DFT results

Compound  Space group  Case  Functional  Remark  Result
ZrPt2S3Se3  P3m1  -  r2SCAN+D3(BJ)  -  lattice constant a 3.658 Å; lattice constant c 16.58 Å
In2Ga3P3S3  Pmm2  -  r2SCAN meta-GGA  -  lattice constant a 3.898 Å; lattice constant b 11.93 Å; lattice constant c 5.481 Å; density 4.092 g/cm³; mean distance to the nearest neighbour 2.348 Å; mean distance from Ga to its 4 nearest neighbours 2.355 Å
intermetallic Ti2NbZn3  P4/mmm  Zr incorporated on the Ti sublattice, 1 of 8 replaced  r2SCAN meta-GGA  -  lattice constant a 2.856 Å; lattice constant c 11.52 Å; mean distance from the doped site to its 12 nearest neighbours 2.842 Å; change in volume per atom 1.673 %
ZrSn4S7Se3  P3m1  I incorporated on the Se sublattice (site 1 of 3), 1 of 9 replaced  r2SCAN+D3(BJ)  -  lattice constant a 3.717 Å; lattice constant c 30.36 Å; mean distance from the doped site to its 3 nearest neighbours 3.032 Å; change in volume per atom 1.635 %
intermetallic LaTi2Rh2  I4/mmm  -  r2SCAN meta-GGA  -  lattice constant a 4.301 Å; lattice constant c 10.78 Å
Ba2Ti6O13  C2/m  Lu substituting for Ti (site 3 of 3), 1 in 12  r2SCAN meta-GGA  -  lattice constant a 15.27 Å; lattice constant b 3.959 Å; lattice constant c 9.137 Å; mean distance from the doped site to its 6 nearest neighbours 2.172 Å; change in volume per atom 2.555 %
Na2Mn3Cl8 (sodium manganese chloride)  R-3m  Br incorporated on the Cl sublattice (3-fold site), 1 of 16 replaced  r2SCAN meta-GGA  -  lattice constant a 7.443 Å; lattice constant c 19.55 Å; mean distance from the doped site to its 3 nearest neighbours 2.685 Å; change in volume per atom 0.752 %
intermetallic V3Mo2Pd  P4/mmm  -  r2SCAN meta-GGA  -  lattice constant a 3.078 Å; lattice constant c 9.083 Å
Cr2AlC (chromium aluminum carbide)  R-3m  -  GGA-PBEsol  -  lattice constant a 2.809 Å; lattice constant c 19.26 Å
SrFe2OSe2  Pmmn  S incorporated on the Se sublattice, 1 of 8 replaced  r2SCAN meta-GGA  not the ground state  lattice constant a 3.919 Å; lattice constant b 9.508 Å; lattice constant c 6.634 Å; mean distance from the doped site to its 3 nearest neighbours 2.368 Å; change in volume per atom -0.721 %
intermetallic La2ScIr4Ga3  C222  Ru incorporated on the Ir sublattice (site 3 of 3), 1 of 12 replaced  r2SCAN meta-GGA  -  lattice constant a 5.999 Å; lattice constant b 6.006 Å; lattice constant c 10.83 Å; mean distance from the doped site to its 5 nearest neighbours 2.595 Å; change in volume per atom -0.147 %
Bi2Si3O9  P63/m  Y incorporated on the Bi sublattice, 1 of 4 replaced  HSE06 hybrid DFT  -  lattice constant a 6.759 Å; lattice constant c 9.753 Å; mean distance from the doped site to its 3 nearest neighbours 2.160 Å; change in volume per atom -1.850 %
CuAs2Se  P3m1  -  r2SCAN+D3(BJ)  -  lattice constant a 3.724 Å; lattice constant c 6.928 Å; density 5.834 g/cm³; mean distance to the nearest neighbour 2.377 Å; mean spacing of the layers 6.928 Å
cubic CaSiO3 perovskite  Pm-3m  Gd incorporated on the Ca sublattice, 1 of 8 replaced  GGA-PBEsol  -  lattice constant a 3.594 Å; mean distance from the doped site to its 12 nearest neighbours 2.537 Å; change in volume per atom 1.991 %
intermetallic Sr3Mg2Zn7  C2/m  -  r2SCAN meta-GGA  -  lattice constant a 10.05 Å; lattice constant b 5.787 Å; lattice constant c 9.548 Å; density 4.909 g/cm³; mean distance to the nearest neighbour 2.909 Å; β of the conventional cell 110.5 °
Sn2Si5 (tin silicide)  P1  Al incorporated on the Si sublattice (site 10 of 10), 1 of 20 replaced  r2SCAN meta-GGA  -  lattice constant a 4.022 Å; lattice constant b 9.204 Å; lattice constant c 10.07 Å; mean distance from the doped site to its 4 nearest neighbours 2.457 Å; change in volume per atom 0.891 %